At the DFT (r2SCAN) level, 2H-AuAlO2 (P63/mmc) (calculated at 300 K) shows an a-axis lattice thermal conductivity of 39 W/m·K, a lattice thermal conductivity along the b axis of 39 W/m·K and a lattice thermal conductivity along the c axis of 36 W/m·K.
According to DFT (r2SCAN), double perovskite LiBa2ReO6 (calculated at 300 K) has a lattice thermal conductivity of 2.8 W/m·K, an isotope-pure lattice thermal conductivity (LTC) of 2.8 W/m·K, a κ_ph with boundary scattering for 100 nm grains of 2.4 W/m·K, a thermal diffusivity α (lattice only) of 1.1 mm²/s, a constant-volume volumetric heat capacity ρc_v of 2.47 MJ/(m³ K) and a mode-heat-capacity-weighted average anharmonic linewidth as a percentage of frequency of 4.2.